DFT results

formula; system; method; remark; E⊥(O) at t = 56.4 fs [eV]; E⊥(O) at t = 71.29 fs [eV]; E⊥(O) at t = 89.53 fs [eV]
pristine amorphous Al2O3 surface; recoil ejection of O from the surface, kick along the outward normal to the O atom, which has 2 O-Al bonds to the surface and is outermost, 1.11 nm² cell at 0 K, one trajectory after a recoil of 11.21 eV; r2SCAN molecular dynamics; a learned potential made the glass; 1.06; 0.81; 0.66